{"compound": "substitutional S on the site of a threefold N with three Ga neighbours, near an interface of Si3N4 on polar GaN", "system": "Si3N4/GaN interface 2, nitrogen-polar (000-1) orientation of the GaN, 1.0 Å into the GaN", "method": "r²SCAN", "remark": "one site in one model; a metastable level in HSE06; the carrier is trapped on other atoms nearby; the same calculation in HSE06 missed its lab check", "defect transition level (+1/0) above E_V of GaN [eV]": 0.39}
{"compound": "near-interfacial nitrogen vacancy in the SiO2/GaN(1-100) system", "system": "1.8 Å from interface 2 on the GaN side, site with 4 Ga neighbors", "method": "HISS", "remark": "one site in one model; the defect moves or rebonds away from this site; a charge may be bound only by the small cell; the same calculation in HSE06 missed its lab check", "defect transition level (+3/+1) above E_V of GaN [eV]": 1.46}
{"compound": "C on N's site near the interface of Al2O3 on GaN(0001)", "system": "1.5 Å into the GaN from interface 1, the Ga face, (0001), of GaN against Al2O3", "method": "r²SCAN", "remark": "one site in one model; a metastable level in HSE06; includes a wider rearrangement of the stack; its depth differs with its charge; the same calculation in HSE06 missed its lab check", "defect transition level (+3/+2) above E_V of GaN [eV]": 0.35}